Calculated properties

* CuCoO4(100) [Cmmm], t_film = 6.0 Å: DFT-PBEsol surface energy 0.93 J/m²
* ordered AlSe0.5S0.5 [P-6m2], mercury substitutional on aluminum (next to 1 Al and 3 S), 1/16 substitution: PBE+D3(BJ) lattice constant a 3.670 Å, lattice constant c 15.69 Å, mean distance from the doped site to its 4 nearest neighbours 2.590 Å, change in volume per atom -0.152 %